DFT results

Q: What does a photodiode's simulation (drift-diffusion, with HSE06's gap and carriers and r2SCAN+rVV10's spectrum) give for Cd5SeS4 [R3m] (remark: for evenly absorbed light, since the calculation absorbs none)?
A: The photodiode 3 dB bandwidth is 13.19 GHz and the saturation current density J_sat is 3313.2 A/cm².

Q: What does r²SCAN give for a (10-17)-oriented Pb4Hf3TeO13 surface [#160]?
A: The specific surface energy is 1.03 J/m^2.

Q: What does r2SCAN+U give for Sr2FePdO6 [#148]?
A: The average volume per atom is 12.0 Å³ per atom.

Task: estimate the strained cells' levels (r2SCAN, without spin-orbit coupling) result for Be2PN3 [#36].
Answer: valence-band deformation potential 2.1 eV